Computed values

monoclinic Cu₃InY₂O₆ (C2/m) | SevenNet-0+D3(BJ) (machine-learned potential) | formation energy per atom: -1.97 eV atom⁻¹
trigonal ordered Ge₀.₅SiSn₀.₅C (P3m1), V_{C}[0] defect (next to 3 Si and 1 Sn), 24-atom host supercell | PBEsol | mean radial displacement of the defect's first coordination shell (positive outward): -0.127 Å | largest displacement magnitude among host-lattice atoms: 0.641 Å
corundum-type indium oxide (R-3c), (0001) facet, 12.1 Å thick film | PBEsol+D3(BJ) (remark: doubtful: it includes the strain energy of another functional's geometry) | specific surface energy: 1.54 J/m2
O'3-NaNiO2 (C2/m), (100) surface, 7.5 Å film | PBEsol | specific surface energy: 0.98 J/m2
PtBi2 (I4/mmm) | PBEsol (remark: without LO-TO splitting) | highest optical phonon frequency at Γ: 97 cm-1
monoclinic AgAu₅ (C2/m) | EAM (force field) | mean atomic volume: 16.9 Å^3/atom
tetragonal Ga₅Mo₂ (P4/mbm), (100) facet, 9.1 Å thick film | LDA | calculated VBM–CBM gap: 0.00 eV
CdZn (P-6m2), (11-20) surface, 8.7 Å film | PW91 | work function φ: 3.99 eV
SnSiGeO6 (P1), neutral H interstitial, 27-atom cell, from the pure elements | SevenNet-0 (machine-learned potential) | formation energy E_f: -0.32 eV
MoSi2-type Au2Al (I4/mmm), (001) surface, 8.8 Å film | vdW-DF-cx | specific surface energy: 1.76 J/m2
GeSe2 (I-42d), (110) surface, 8.5 Å film | LDA | valence band maximum below the vacuum level: 6.29 eV
monoclinic Ta₄ZrC₅ (C2/m) | PET-MAD-S 1.6 (machine-learned potential) | lowest Γ-point phonon frequency excluding acoustic modes (imaginary reported as negative): 78.44 cm-1